cubic Ge7C (space group P-43m, #215) / GGA-PBEsol / bulk modulus K: 83 GPa
monoclinic Pt2NiCo3 (space group C2/m, #12) / r2SCAN+rVV10 / ΔH_f: -0.05 eV per atom